First-principles data

formula  symmetry  system  method  remark  result  expt.
ReWSSe$_{3}$  P3m1, #156  2 GPa  DFT-PBEsol  -  net spin moment 0.00 μ_B/atom  -
CoBi2GeO6  R3  -  DFT-PBE  -  net spin moment 0.30 μ_B/atom  -
Al3P2As  P3m1  +0.5% uniaxial strain along [0001]  GFN1-xTB (tight binding)  -  strain-induced change in total energy 0.192 meV atom⁻¹; σ$_{uniaxial}$ (tensile > 0) 0.565 GPa  -
AlGe$_{2}$TaO$_{6}$  P4/mmm, #123  20 GPa  HSE06@PBE  -  calculated band gap 2.29 eV  -
CoAg  P-6m2  -  DFT-PBE  -  net spin moment 0.87 μ_B/atom  -
SnZn$_{3}$Pd$_{3}$Ge  Pm, #6  ε$_{biax}$ = +2.4% in the (001) plane  DFT-PBEsol  -  cell parameter a 4.835 Å; b-axis length 4.577 Å; lattice constant c 5.608 Å; crystallographic density D$_{x}$ 9.461 g/cm3; mean nearest-neighbor separation 2.668 Å; shortest Ge–X distance (X in the first shell) 2.692 Å  -
Tl$_{2}$SbBi  P4/mmm, #123  [001] axis strained uniaxially by -1%  PET-OMAD-S (machine-learned potential)  -  average volume per atom 29.0 Å3/atom  -
GaIn$_{4}$P$_{2}$Sb$_{3}$  R3m, #160  -  PBE+D3(BJ)  -  lowest zone-centre optic mode frequency (negative when imaginary) 24.89 cm^-1  -
GaMgCu$_{4}$  P$\bar{6}$m2, #187  10 GPa  MACE-MPA-0 (machine-learned potential)  -  average volume per atom 12.5 Å3/atom  -
AlAgCoAs  Pm, #6  -  DFT-PBE  -  E$_{form}$ -0.06 eV/atom  -
In$_{2}$Al$_{2}$PBi$_{3}$  Pmm2, #25  -  PBE+D3(BJ)  doubtful: it includes the strain energy of another functional's geometry  E$_{form}$ 0.03 eV/atom  -
ZrO$_{2}$  P4$_{2}$/nmc, #137  -  DFT-PBE  -  calculated lowest direct bandgap 4.003 eV  ZrO2 (tetragonal, P42/nmc): smallest direct gap 5.87 eV (film, nanostructure, 5 nm layers in Al2O3 nanolaminate, Al2O3 absorption subtracted, optical transmission and reflection)
Hf2ZrTiO8  C222  +3.6% biaxial strain in the (001) plane  DFT-PBE  -  average volume per atom 14.0 Å3/atom  -
inverse spinel SnCo$_{2}$O$_{4}$  Imma, #74  -  PET-OMat-S (machine-learned potential)  not the ground state  average volume per atom 12.0 Å3/atom  -
delta-SnAu  P6$_{3}$/mmc, #194  -  DFT-PBEsol  without LO-TO splitting  top zone-centre optical mode 163 cm^-1  -
BiSb$_{3}$Te$_{6}$  C2/m, #12  -  r²SCAN+D4  doubtful: it includes the strain energy of another functional's geometry  energy per atom referenced to the Pm atomic arrangement -0.439 meV atom⁻¹  -
WMoS2Se2  P-6m2  +1.5% biaxial strain in the (0001) plane  PBE+D3(BJ)  -  lattice strain Δd/d$_{0}$ of the (0001) planes -0.517 %  -
ZnCl$_{2}$  -  2D sheet, ε$_{biax}$ = +2% in plane  revPBE+D3(BJ)  -  VBM depth below vacuum 7.84 eV  -
NbZrBa$_{2}$O$_{6}$  Fm$\bar{3}$m, #225  -  DFT-PBE  -  average volume per atom 14.5 Å3/atom  -
CuTa  Pm$\bar{3}$m, #221  initial symmetry P4/mmm  PET-OMat-S (machine-learned potential)  -  average volume per atom 15.1 Å3/atom  -
Al$_{5}$GaP$_{6}$  Cm, #8  [010] axis strained uniaxially by -0.8%  DFT-PBEsol  -  distance from aluminum to the furthest atom in its first coordination sphere 2.371 Å; mean transverse strain ε$_{trans}$ 0.207 %  -
galena (PbS)  Fm$\bar{3}$m, #225  [110] axis strained uniaxially by +3%  DFT-PBEsol  -  crystallographic density D$_{x}$ 7.652 g/cm3; mean nearest-neighbor separation 2.946 Å; shortest Pb–X distance (X in the first shell) 2.946 Å; distance from lead to the furthest atom in its first coordination sphere 2.970 Å; mean transverse strain ε$_{trans}$ -0.949 %  unstrained PbS (cubic, Fm-3m): density 7.6 g/cm³ (298 K)
AlBSb2  R3m  -  MACE-MPA-0 (machine-learned potential)  -  E$_{form}$ 0.27 eV/atom  -
MoCaSr$_{2}$O$_{6}$  Fm$\bar{3}$m, #225  1.5 GPa  DFT-PBEsol  doubtful  directional harmonic mean hole mass ⟨1/m$_{h}$*⟩⁻¹ 1.576 m0  -